Crystal  Symmetry  Theory  Result
Li₄AgCuP₂  R3m, no. 160  PBEsol  average electron effective mass 0.10 m_0
In₅PAs₃Sb  R3m, no. 160  PBEsol  bulk modulus K 54 GPa